Calculated properties

## ZrSnPtS6 (#156), point defect Ta(Zr), 1 in 4
r²SCAN+D3(BJ) results
cell length a: 3.592 Å
c lattice constant: 16.99 Å
average distance from the impurity site to the 6 nearest atoms: 2.475 Å
relative change in volume per atom: -1.292 %

## Cd4Zn3SeTe6 (#160), point defect Bi(Te) (site 3 of 6), 1 in 18
PET-OMat-S (machine-learned potential) results
substitution energy: 1.79 eV

## LaRhGa5 (#123), neutral point defect B(i), 28-atom cell, from the pure elements
MACE-MPA-0 (machine-learned potential) results
E_form: 1.04 eV

## TlFeBr3 (#62)
r²SCAN+rVV10 results
largest on-site spin moment: 3.603 Bohr magnetons

## Au2Ag (#139), point defect Cd(Ag), 1 in 9
r²SCAN+SOC results
near-Fermi-level density of states (DOS, window half-width ≈ 0.4 eV): 0.278 states/eV per atom

## SnGe3STe3 (Pm), Se substituting for Te (next to 6 Ge), 1 in 12
HSE results
calculated largest spacing between adjacent energy levels near the Fermi level: 0.231 eV
calculated E_gap (HOMO-LUMO): 0.231 eV

## YAgW2O8 (C2/m), neutral Ag-on-W antisite (4-fold site), 24-atom cell, from the pure elements
WC results
remark: doubtful: it includes the strain energy of another functional's geometry
E_form: 12.28 eV

## NiAs-type aluminum arsenide (#194), point defect Cl(As), 1 in 18
SOGGA results
near-Fermi-level density of states (DOS, window half-width ≈ 0.4 eV): 0.174 states/eV per atom

## Cs2CaClI3 (#71), (010) surface, 9.1 Å film
SG4 results
IP: 5.19 eV

## Ni3Cu2Al3 (#2)
GGA-PBEsol results
lowest zone-center optical phonon frequency (negative if imaginary): 92.31 1/cm

## YBiO3 (#15), point defect Zn(Bi), 1 in 8
optPBE-vdW results
net μ_spin per cell: 1 Bohr magnetons
largest on-site spin moment: 0.238 Bohr magnetons

## Hf4SiN2 (#63), neutral point defect Hf(i), 42-atom cell
r²SCAN results
maximum change in position of a host atom: 0.752 Å

## CsAgCdTe2 (#119), (100) surface, 4.6 Å film
N12-SX results
conduction band minimum below the vacuum level: 2.64 eV

## Cu4InSb (#216), neutral point defect Sb(Cu), 24-atom cell, from the pure elements
r²SCAN+rVV10+SOC results
remark: doubtful
E_form: 1.31 eV

## TiAu2Ga (#123)
PBEsol+DMFT results
largest screened d-shell local moment in the paramagnetic phase: 0.508 Bohr magnetons
largest unscreened (instantaneous) d-shell local moment: 1.682 Bohr magnetons
quasiparticle mass enhancement: 1.424

## Al3B5N5P3 (P1), neutral P vacancy (next to 4 B), 32-atom cell
rVV10 results
net μ_spin per cell: 1 Bohr magnetons
largest on-site spin moment: 0.117 Bohr magnetons